DFT results

Crystal  Space group  System  Theory  Remark  Result
tetragonal Fe₃PtNi₃  I4mm  -  hybrid DFT (HSE06)  doubtful: it includes the strain energy of another functional's geometry  formation energy per atom -0.22 eV/atom
trigonal Ba₃Ta₂TiO₉  P-3m1  neutral antisite Ti on the Ta sublattice (Ti(Ta)), 45-atom cell, from the pure elements  DFT-LDA  doubtful: it includes the strain energy of another functional's geometry  energy of formation -1.09 eV
tetragonal HfTiNi₂Cu₂Ga₂  P-4m2  neutral antisite Hf on the Cu sublattice (Hf(Cu)), 32-atom cell  DFT (PBEsol)  -  DOS within ~0.4 eV of EF 0.445 states/eV per atom
orthorhombic zinc monoxide  Pnma  (100)-oriented surface, 8.5 Å film  MACE-MPA-0 (machine-learned potential)  -  γ_surf 0.60 J m⁻²
tetragonal Cs₂V₅O₁₃  I4mm  Cl on the O site (Cl(O)) (site 4 of 4), 1 in 26  DFT (PBEsol)  doubtful: the moment doesn't fit the electron count, so bands are partly filled on this k-mesh  computed largest spacing between adjacent energy levels near the Fermi level 2.036 eV; computed energy gap between occupied and unoccupied states 0.000 eV
orthorhombic GaAlSb₂  Pmn2₁  (100)-oriented surface, 13.0 Å film  LAK  -  valence band maximum below the vacuum level 4.91 eV
cubic Ti₆TlSnC₂  Fm-3m  -  DFT (PBEsol)  -  isotropic aggregate VP 6.173 km/s; polycrystalline shear wave velocity 3.396 km/s; θD from elastic constants 458.7 K
hafnium(IV) sulfide  -  ultrathin sheet  DFT (PBEsol)  -  valence band maximum below the vacuum level 6.30 eV
rhombohedral W₄C₃  R-3m  -  DFT (PBEsol)  without LO-TO splitting  top zone-centre optical mode 699 cm^-1
monoclinic Sr₃MoO₆  P2₁/c  Se on the O site (Se(O)) (site 3 of 3), 1 in 24  hybrid DFT (HSE06)  -  computed largest spacing between adjacent energy levels near the Fermi level 3.014 eV; computed energy gap between occupied and unoccupied states 3.014 eV
orthorhombic CrCoB  Fmmm  neutral antisite Co on the Cr sublattice (Co(Cr)), 36-atom cell  BEEF-vdW  -  DOS within ~0.4 eV of EF 0.927 states/eV per atom; spin polarization ratio near the Fermi energy -9.25 %; net magnetic moment of the simulation cell (spin only) 11.55 μ_B; maximum atom-resolved spin moment 0.894 μ_B
hexagonal Mg₃RhIn₃  P6₃/mmc  Ga on the In site (Ga(In)), 1 in 12  DFT (r2SCAN)  -  ΔE_sub 0.14 eV